First-principles data

## amorphous In-Zn-O with In:Zn = 1:5, Zn atom (bonded to 4 O; 3.58 Å from the defect) at an O vacancy holding two H (charge +2; as one H on metal and a hydroxyl; the missing O was bonded to 2 In and 2 Zn; nearest metals Zn at 1.9 Å, Zn at 1.9 Å, In at 2.6 Å, In at 2.9 Å and Zn at 3.3 Å)
LAK on r2SCAN geometries results
remark: such values missed their lab check; a learned potential made the glass
⁶⁷Zn quadrupole coupling constant (C_Q): 31.1 MHz

## amorphous Ga-Zn oxide (Ga:Zn = 1:5), Zn atom (with a share of the trapped electrons; neighbours O at 1.95, 1.97 and 2.06 Å; nearest metal Zn at 2.52 Å; 4.14 Å from the defect) at interstitial H (charge -1; as a hydroxyl; nearest metals Zn at 2.3 Å, Zn at 2.4 Å, Zn at 2.6 Å, Ga at 2.6 Å and Zn at 2.6 Å)
r2SCAN results
remark: such values missed their lab check; a learned potential made the glass; metals trap two of the electrons, and in HSE06 such forms are almost never as stable as charge +1; includes a lasting rearrangement of the glass
⁶⁷Zn quadrupole coupling constant (C_Q): 15.1 MHz
EFG asymmetry parameter η: 0.74

## amorphous In-Zn-O with In:Zn = 1:2, Zn atom (bonded to 4 O; 2.27 Å from the defect) at interstitial H (charge +1; as a hydroxyl; nearest metals Zn at 2.3 Å, Zn at 2.4 Å, Zn at 2.5 Å, In at 2.6 Å and Zn at 2.7 Å)
r2SCAN results
remark: such values missed their lab check; a learned potential made the glass; includes a lasting rearrangement of the glass
⁶⁷Zn quadrupole coupling constant (C_Q): 30.7 MHz
EFG asymmetry parameter η: 0.44